According to PBE, Li$_2$TaNbO$_6$ (R3, #146) (+2% (0001) biaxial strain, out-of-plane dimension fixed) has a hole effective mass (harmonic mean over directions) of 2.012 m₀, a ΔE vs. the undeformed cell of 5.746 meV per atom and a mean biaxial stress (tension positive) of 4.447 GPa.

According to PBE, IrNiSi2 (Pmn21) (-3% biaxial strain in the (001) plane) has a cell volume per atom of 13.1 Å3/atom.

At the PBE level, ScInN2 (R-3m) (+2.4% biaxial strain in the (0001) plane) shows a ΔE vs. the undeformed cell of 17.21 meV per atom and a mean biaxial stress (tension positive) of 8.888 GPa.

At the PBEsol level, TiO$_2$ (P3$_2$21, #154) shows an energy relative to the P6422 phase of -0.01 meV per atom.

According to PET-OMat-S (machine-learned potential), SnSi4C5 (I-4m2) has an E$_{form}$ of 0.01 eV/atom.

According to LDA+U, La2FeGaO6 (R-3) (remark: not the ground state) has a maximum local spin moment of 4.305 μB.

According to PET-OMat-S (machine-learned potential), HfTiN2 (P4/mmm) has an elastic modulus C$_{44}$ of 111.7 GPa, a Poisson's ratio (Voigt–Reuss–Hill average) of 0.271, a v$_L$ (polycrystal) of 6.772 km/s, a shear sound speed (polycrystalline) of 3.795 km/s and an elastic Debye temperature θ$_D$ of 569.3 K.

At the WC level, Pb$_2$CGe (R3m, #160) shows a bulk elastic modulus of 53 GPa.

At the PET-OMat-S (machine-learned potential) level, TaNbP2 (Imm2) shows an E$_{form}$ of -0.95 eV/atom.

At the PET-MAD-S 1.6 (machine-learned potential) level, CdP$_2$ (Pna2$_1$, #33) shows an energy relative to the P43212 phase of -1.00 meV per atom.

According to PBEsol, Hf3O (P312) has a cell volume per atom of 16.7 Å3/atom.

At the revTPSS level, TiMoIr3Co3 (P-4m2) (remark: doubtful: it includes the strain energy of another functional's geometry) shows an E$_{form}$ of -0.32 eV/atom.